hexagonal Zr3Mo3SiC5 [No. 186] / DFT-r2SCAN / energy of formation -0.5 eV per atom
tetragonal platinum iridium oxide (Pt2IrO6) [No. 136] / DFT-r2SCAN / volume 11 Å³ per atom
TlGaO2 [Ima2] / DFT-HSE06 / calculated least direct gap 3.27 eV
rhombohedral MgGe3Te4 [No. 160], temperature: 600, bands: hse06, carriers: holes, doping: 19 / phonons at Γ and the response to a field (r²SCAN+rVV10) / static permittivity, as AMSET was given it 104.0 / polar phonon's effective energy 19 meV
rhombohedral potassium tin antimonide (KSnSb) [No. 166], temperature: 300, bands: hse06, carriers: electrons, doping: 19 / AMSET without the carriers' screening of phonons (r²SCAN's bands fitted to HSE06's, with spin-orbit coupling) / Seebeck coefficient with 10¹⁹ electrons per cm³ at 300 K by AMSET -273 μV/K / peak power factor with electrons at 300 K by AMSET 30.6 μW/(cm K²) / peak power factor with electrons at 300 K by AMSET along the best axis 37.1 μW/(cm K²) / ratio of the best axis's peak power factor with electrons at 300 K by AMSET to the worst axis's at that doping 2.1 / peak figure of merit with electrons at 300 K for an assumed lattice 0.60
orthorhombic calcium yttrium oxide (Ca3YO4) [No. 65], (110) facet / DFT-r2SCAN / work function 3.4 eV
rhombohedral sodium holmium sulfide (NaHoS2) [No. 166] / DFT-HSE06 (remark: 4f levels left out) / calculated least direct gap 4.11 eV
HfTaB4 [P6/mmm] / DFT-r2SCAN / net moment 0.0 μB per atom
rhombohedral BiGeTe2 [No. 166] / r²SCAN+rVV10 / density 7.64 g/cm³ / energy above competing phases 174 meV/atom / cohesive energy 2.92 eV/atom / states at Fermi level 0.51 per eV per atom
Mg3HfNi8Ga4 [P-6m2] / DFT-r2SCAN / density 7.48 g/cm³ / energy above competing phases 59 meV/atom / cohesive energy 4.10 eV/atom / states at Fermi level 0.56 per eV per atom
Mg4Sn3O10 [P-1] / DFT-r2SCAN / bulk modulus 153 GPa
orthorhombic K2AuBi intermetallic [No. 63], temperature: 300 / Boltzmann equation in r²SCAN+rVV10 / mean width of the phonons, as a share of their frequency, at 300 K by the Boltzmann equation in r2SCAN 13.81 %
triclinic K3Na2AlGe2S8 [No. 1] / DFT-r2SCAN / shear modulus 9 GPa / Young's modulus 24 GPa
rhombohedral iron chromium tungsten nitride (Fe3Cr3W8N16) [No. 166] / DFT-r2SCAN / net moment 0.3 μB per atom
andalusite (Al2SiO5), temperature: 300, grain: 20 / DFT-r2SCAN / lattice thermal conductivity in its best direction at 300 K by the Boltzmann equation in r2SCAN 14.43 W/(m K) / mean lattice thermal conductivity with one isotope of each element at 300 K by the Boltzmann equation in r2SCAN 11.29 W/(m K) / share of the heat-carrying phonons' scattering that is by four-phonon collisions at 300 K by the Boltzmann equation in r2SCAN 6.4 % / free path beyond which half of the heat is carried at 300 K by the Boltzmann equation in r2SCAN 49.5 nm / lattice thermal conductivity along a at 300 K by the Boltzmann equation in r2SCAN 7.43 W/(m K) / lattice thermal conductivity along b at 300 K by the Boltzmann equation in r2SCAN 11.81 W/(m K) [measured: thermal conductivity 7.57 W/(m K) (andalusite, polycrystal, 298 K)]
Rb2Sn2Te3 [I213], (211) surface / DFT-r2SCAN / surface energy 0.2 J/m²